Calculations on KAs4O6I (P6/mmm, #191) with r²SCAN+rVV10 yield a principal component of the electric field gradient at the potassium site of 1.54 ×10²¹ V/m², an electric field gradient asymmetry η at the potassium nucleus of 0.00, an absolute value of the nuclear quadrupole coupling constant of potassium of 2.24 MHz, a highest K NQR frequency of 1.12 MHz, a principal component of the electric field gradient at the arsenic site of -24.4 ×10²¹ V/m² and an electric field gradient asymmetry η at the arsenic nucleus of 0.00.
With DFT-r2SCAN, we obtain for MgHf2Rh4Zn (R-3m, #166) a principal component of the electric field gradient at the magnesium site of 0.03 ×10²¹ V/m², a principal component of the electric field gradient at the hafnium site of 0.26 ×10²¹ V/m², an electric field gradient asymmetry η at the hafnium nucleus of 0.00, an absolute value of the nuclear quadrupole coupling constant of hafnium of 20.9 MHz, a highest Hf NQR frequency of 4.47 MHz and a principal component of the electric field gradient at the zinc site of -0.04 ×10²¹ V/m².